DFT results

Crystal & Theory & Result \\
\hline
Fe Σ3(111) with C and W & PBE & energy of segregation -0.669 eV per solute; embrittlement energy -0.489 eV per solute; GB excess volume 0.858 Å \\
Σ5(210) boundary in cobalt decorated with boron and zirconium & PBE & energy of segregation -1.56 eV per solute; embrittlement energy -0.347 eV per solute; GB excess volume 0.984 Å \\
Fe Σ3(111) grain boundary co-doped with Ta and Ti & spin-polarised PBE & energy of segregation -0.706 eV per solute; E$_{seg}$ of the least bound solute -0.665 eV; GB excess volume 1.41 Å \\